Simulation summary

* strontium rhodium silicide (Sr$_3$Rh$_4$Si$_4$) [I$\bar{4}$3m, No. 217]: r2SCAN meta-GGA mean Sr Bader volume 18.1 Å3, mean Rh Bader volume 22.1 Å3, mean Si Bader volume 18.4 Å3